First-principles data

Q: What does r2SCAN meta-GGA give for α-GaGeTe (temperature: 600, doping: 20)?
A: The conductivity mass with 10²⁰ electrons per cm³ at 600 K is 0.21 mₑ, the complexity factor with 10²⁰ electrons per cm³ at 600 K is 6.1, the peak power factor with electrons at 600 K for 10 fs along the best axis is 40.1 μW/(cm K²), the conductivity mass with 10²⁰ holes per cm³ at 600 K is 0.33 mₑ, the complexity factor with 10²⁰ holes per cm³ at 600 K is 1.2 and the peak power factor with holes at 600 K for 10 fs along the best axis is 16.9 μW/(cm K²).

Q: What does r2SCAN with spin-orbit coupling give for CuLuTe2 (space group P3m1) (temperature: 600, doping: 20)?
A: The conductivity mass with 10²⁰ electrons per cm³ at 600 K is 0.54 mₑ, the peak power factor with electrons at 600 K for 10 fs is 76.4 μW/(cm K²), the peak power factor with electrons at 600 K for 10 fs along the best axis is 113.6 μW/(cm K²), the conductivity mass with 10²⁰ holes per cm³ at 600 K is 0.40 mₑ, the peak power factor with holes at 600 K for 10 fs is 13.1 μW/(cm K²) and the peak power factor with holes at 600 K for 10 fs along the best axis is 13.3 μW/(cm K²).